DFT results

compound & space group & theory & conduction-band effective mass [mₑ] \\
\hline
orthorhombic ordered GeS$_{0.5}$Se$_{0.5}$ & Pmn2$_{1}$ & rev-vdW-DF2 & 0.27 \\